| crystal | symmetry | system | method | remark | highest zone-center phonon [cm⁻¹] |
|---|---|---|---|---|---|
| cubic ZnO2 | - | - | r2SCAN+D4 | without LO-TO splitting | 885 |
| InGa3Te3Se | P3m1, #156 | biaxial ε∥ = +1.5%, (0001) plane | r2SCAN+D3(BJ) | without LO-TO splitting | 284 |
| MgLaAuP2 | P3m1, #156 | - | LDA | without LO-TO splitting | 336 |
| Bi2O2Te | I4/mmm, #139 | - | SG4 | without LO-TO splitting | 398 |